hafnium zirconate [#7], Mn replacing Hf, polar orthorhombic, layer-by-layer Hf/Zr ordering on (001), defect charge -2, total spin 5/2, defect point group ≈ C1 by DFT-HSE06 => total hafnium spin population 0.01 electrons, total manganese spin population 4.67 electrons, total oxygen spin population 0.29 electrons, total zirconium spin population 0.03 electrons
the gas-phase oxidative addition MoCp2 + N2H4 → Mo(NH2)2Cp2 by r2SCAN-D4//ωB97X-D3(BJ) (remark: the same calculation in ωB97M-V missed its lab check on transition metals' reaction enthalpies) => Δ<sub>r</sub>H(298 K) -188.4 kJ/mol
amorphous In-Ga oxide (In:Ga = 1:2), O atom (bonded to 1 In and 2 Ga; 3.64 Å from the defect) at an O vacancy (charge +2; the missing O was bonded to 1 In and 2 Ga; nearest metals Ga at 1.7 Å, Ga at 2.0 Å, In at 2.5 Å, Ga at 3.0 Å and Ga at 3.0 Å) by DFT-r2SCAN (remark: not checked against measurements; a learned potential made the glass; without the cell's charged background, about 0.2 eV higher per unit of positive charge; with the core hole its sign may differ) => initial-state O 1s core-level binding energy shift relative to the O average in the defect-free film 0.33 eV, ΔE<sub>B</sub>(O 1s, initial state) with respect to the same site in the defect-free cell 0.01 eV
ZnO(0001) (wurtzite, hydroxylated, 5.6 bridging OH/nm²), surface Zn atom (bonded to 4 O; 1.4 Å below the adsorbate-free surface's top heavy atom) beside intact adsorbed SiMe3(NMe2), areal coverage of 0.92 per square nanometer by r2SCAN on r2SCAN+rVV10 geometries (remark: the slab has an unscreened polarization field; a bond of the surface opens) => Bader charge on Zn in the ground state 1.28 e, atoms-in-molecules (AIM) charge on Zn with the core vacancy present and its charge counted 1.86 e
Ga3AlP4 [P-43m], interstitial Cr, an ordered alloy, in the growth that favours it most, with chemical potentials relative to the elements of -0.19 eV for Cr by r2SCAN with HSE06 band edges (remark: a lower state may be missing; the defect may not keep this charge in a larger cell; an unsure finite-size correction; not checked against measurements) => defect formation energy ΔH<sub>D</sub>,q (q = +3, E<sub>F</sub> = E<sub>V</sub>) 1.20 eV
subsurface interstitial B under the Ir(100) surface, 1.7 B atoms/nm², most stable site up to 2.15 Å deep by rev-vdW-DF2 (remark: the real surface reconstructs, unlike this one; a host atom moved far off its site) => B z-coordinate relative to the top atoms of the clean slab (positive towards vacuum) -0.66 Å, r(B–nearest Ir) 1.97 Å, QTAIM charge of B 0.54 e
molybdenum mononitride [#62], boron trapped by the molybdenum vacancy, B at a site neighboring 3 N by PBEsol on rescaled r2SCAN geometries (remark: not checked against measurements) => vacancy trapping energy of interstitial boron neglecting zero-point energy (positive when trapping is favorable) 2.93 eV, B–vacancy binding energy (relative to interstitial B, positive for attraction, with r2SCAN ZPE correction) 2.90 eV
SiH2(NHtBu)2 adsorbed on bare GaN(10-10), coverage 0.55 per nm², intact by RPBE-D3//r2SCAN+rVV10 (remark: not checked against measurements; partly dissociated, with a bond stretched by over 18%) => adsorbate binding energy E<sub>b</sub> (more negative = stronger binding) -3.42 eV
ZB gallium monoarsenide, interstitial H next to S replacing As, overall spin moment 0 μB when the defect charge is +2, 1 μB when it is +1, metastable arrangement when it is +1 by DD-r2SCAN (remark: one charge is never the lowest (negative U); the pair isn't bound at some charges; such values missed their lab check) => E<sub>em</sub> for electron capture at q = +2 (vertical, if radiative) 0.15 eV, vertical optical ionization energy, electron to the conduction band, initial charge state +1 0.88 eV, vertical emission energy for recombination of a valence band hole with the defect in charge state +1 0.47 eV, vertical optical transition energy for hole ionization at q = +2 1.20 eV
aqueous Si(GeH<sub>3</sub>)(OH)F-GeH<sub>3</sub> + F⁻ reaction (Si–Ge cleavage, SiGe cluster model), associative attack at 1 molar etchant, with 3 more water molecules included explicitly by ωB97M-V/SMD//B3LYP-D4 (remark: this method missed its lab check; ωB97M-V's barriers for Ge and SiGe are far above those from measured etch rates) => maximum Gibbs energy rise from the reactants or any minimum to a later transition state at 25 °C 25.3 kJ/mol, common logarithm of the transition-state theory (TST) rate per bond per second in 1 molar etchant at 25 °C 8.4, log_10 of the per-bond second-order Eyring rate constant (M⁻¹ s⁻¹) at 25 °C in the dilute limit 8.4
[Fe(C<sub>6</sub>H<sub>5</sub>N<sub>3</sub>)(H<sub>2</sub>O)<sub>5</sub>]³⁺(aq) + C<sub>6</sub>H<sub>5</sub>N<sub>3</sub>(aq) ⇌ [Fe(C<sub>6</sub>H<sub>5</sub>N<sub>3</sub>)<sub>2</sub>(H<sub>2</sub>O)<sub>4</sub>]³⁺(aq) + H<sub>2</sub>O, ligand, in any protonation state: benzotriazole by PBE0-D3(BJ)/SMD//B3LYP-D4 with 12 explicit outer waters (remark: the same calculation in ωB97M-V/SMD missed its lab check; the method's mean absolute error on like measurements is 3.3 log units) => log10 of the stability constant at 25 °C 1.3
a-InGaZnO (In:Ga:Zn = 3:2:1), In atom (neighbours O at 2.12, 2.13, 2.15, 2.19, 2.36 and 2.53 Å; nearest metal In at 3.02 Å; 4.49 Å from the defect) at an O vacancy with one H 3.1 Å away (charge 0; as H on metal; the missing O was bonded to 2 In and 2 Ga; the metals nearest to the vacant site are Zn at 2.2 Å, In at 2.2 Å, In at 2.3 Å, In at 2.5 Å and Ga at 3.6 Å) by HSE06 on r2SCAN geometries (remark: a learned potential made the glass; it may ionize in a larger cell; this form is never the stable one in HSE06) => s-orbital spin population in the atom's PAW sphere 0.005 electrons, p contribution to the atom's net spin in its projector augmented-wave (PAW) sphere 0.001 electrons, d-projected spin population within the atomic PAW sphere 0.000 electrons
tungsten silicide [#139], Rh replacing Si by DFT-r2SCAN (remark: not checked against measurements; may not be converged with the cell's size) => heat of solution of rhodium (references: bulk Rh and bulk Si) 2.25 eV
GeSe<sub>2</sub> glass, one CH4 molecule by r2SCAN+rVV10 (remark: not checked against measurements; a learned potential made the glass; in some cells the gas only turns or shifts at the saddle, or the barrier is only a lower bound for its path, or a lower path may be missing) => median of E<sub>TS</sub> − E<sub>gas</sub> for permeation over 5 cells (TS: highest point of the easiest path through the glass, gas: free-gas reference state) 0.84 eV, E<sub>top</sub> − E<sub>gas</sub> for permeation, ZPE included (highest point of the easiest path through the glass above the free-gas level, 5-cell median) 0.91 eV
a-InGaZnO (In:Ga:Zn = 1:1:2), In atom (neighbours O at 2.15, 2.16, 2.19, 2.20, 2.33 and 2.60 Å; nearest metal Zn at 3.16 Å; 3.96 Å from the defect) at an O vacancy holding one H (charge 0; as H on metal; the missing O was bonded to 1 In, 1 Ga and 1 Zn; nearest metals In at 2.0 Å, Zn at 2.2 Å, Ga at 2.4 Å, Zn at 3.1 Å and Zn at 3.2 Å) by HSE06 on r2SCAN geometries (remark: not checked against measurements; a learned potential made the glass; it may ionize in a larger cell; this method's Ga and In couplings were 30 to 70% too small in two measured radicals; the isotropic part lacks core polarization; this form is never the stable one in HSE06) => isotropic hyperfine parameter a for In-115 130 MHz, ¹¹⁵In A-tensor principal value (smallest by absolute value) 128 MHz, second-strongest principal hyperfine coupling to the indium-115 nucleus 128 MHz, principal ¹¹⁵In hyperfine coupling constant of greatest magnitude 134 MHz
surface reaction Al(CH<sub>3</sub>CH(CH<sub>2</sub>)CH<sub>3</sub>)2(ads) + NiCl<sub>2</sub>(ads) → Al(CH<sub>3</sub>CH(CH<sub>2</sub>)CH<sub>3</sub>)2Cl(ads) + NiCl(ads) on Al-terminated Ni<sub>2</sub>Al<sub>3</sub>(10-11) by optB88-vdW//rev-vdW-DF2 (remark: this method puts whole depositions too far uphill) => reaction energy with each species adsorbed separately -0.16 eV
a Ge dangling bond (backed by two O and one Ge) near the interface of GeO2 on Ge(001) (model 2), 1.1 Å into the amorphous GeO2 from interface 1, total charge 0, reaction: Ge-H → bare Ge + H on a nearby anion by r2SCAN + harmonic transition-state theory (remark: one path at one site in one model; only H's modes are counted; no tunnelling; not checked against measurements) => deuterium kinetic isotope effect (k<sub>H</sub>/k<sub>D</sub>) on the forward rate constant at 125 °C 2.3, deuterium kinetic isotope effect (k<sub>H</sub>/k<sub>D</sub>) on the forward rate constant at 400 °C 1.8
near-interface Si dangling bond backed by three Si, SiO<sub>2</sub> on Si(001), model 3, 0.8 Å into the Si from interface 2, total charge 0, reaction: Si• + NH3 → Si-NH2 + H by DFT-r2SCAN (remark: one path at one site in one model; the bonds that change differ from those named; the released atom ends up bonded, not free; not checked against measurements) => energy at the top of the minimum-energy path relative to the unreacted neutral dangling bond and isolated NH<sub>3</sub> 1.17 eV
zirconium(IV) carbide [#225], boron trapped by the carbon vacancy, B–Zr coordination number 6, E<sub>f</sub>(V_C) included, reference states: rhombohedral α-B and elemental C by PBEsol on rescaled r2SCAN geometries (remark: not checked against measurements) => heat of solution without zero-point correction 1.05 eV
gas-phase protolysis TiCpCl3 + HBr → TiCpBrCl2 + HCl by ωB97M-V//ωB97X-D3(BJ) (remark: this method missed its lab check on activation energies) => activation enthalpy at 298 K relative to the separated reactants on the singlet surface 57.0 kJ/mol
inward diffusion of O at the Ru(0001) surface, the most weakly bound atom of an adsorbed layer of 15.7 O atoms/nm² (9 per cell), with the others left on the surface, from its most stable site on the surface to that up to 2.15 Å deep by RPBE + harmonic transition-state theory on rescaled rev-vdW-DF2 geometries and vibrations (remark: not checked against measurements) => log₁₀ rate constant (s⁻¹) at 200 °C -37.4, log₁₀ rate constant (s⁻¹) at 300 °C -28.6, log₁₀ rate constant (s⁻¹) at 400 °C -22.5
β-Si3N4(0001) with 6.0 NH2 and 6.0 NH per nm², reaction Ta-N-H* + AlMe3 → Ta-N-AlMe2* + CH4 (next cycle's ligand exchange; following N-H* + TaCl5 → N-TaCl4* + HCl and then N-TaCl4* + NH3 → N-TaCl3(NH2)* + HCl and then N-TaCl3(NH2)* + NH3 → N-TaCl2(NH2)2* + HCl and then N-TaCl2(NH2)2* + NH3 → N-TaCl(NH2)3* + HCl and then N-TaCl(NH2)3* + NH3 → N-Ta(NH2)4* + HCl; the grafted Ta is bonded to one NH of the surface), 1.50 nm² cell by transition-state theory on RPBE//r2SCAN+rVV10 (remark: r2SCAN+rVV10 missed its lab check on barriers; this method's largest rise lies between other states) => lg(k/s⁻¹) from an intermediate at 100 °C 1.6, lg(k/s⁻¹) from an intermediate at 200 °C 4.0, lg(k/s⁻¹) from an intermediate at 300 °C 5.6, lg(k/s⁻¹) from an intermediate at 400 °C 6.8
NbB2 [P6/mmm], Mn migration by the interstitial mechanism by RPBE on r2SCAN geometries (remark: not checked against measurements) => energy barrier for migration parallel to [100] 1.72 eV, E<sub>m</sub> in the (001) plane 1.74 eV, barrier to long-range 3D migration 2.54 eV, solution energy at the highest saddle point, relative to bulk Mn 7.28 eV, energy cost of the true interstitial over the most stable form, where it replaces a host atom on its site 1.57 eV, E<sub>m</sub> for the direct interstitial mechanism, solute never residing on a host site 0.17 eV
non-crystalline In-Zn oxide of metal composition In:Zn = 2:1, Zn atom (bonded to 4 O at 1.92 to 2.05 Å), pristine structure from quench run 8 by r2SCAN with semicore states (remark: such values missed their lab check; a learned potential made the glass) => ⁶⁷Zn NQCC (C_Q) 25.6 MHz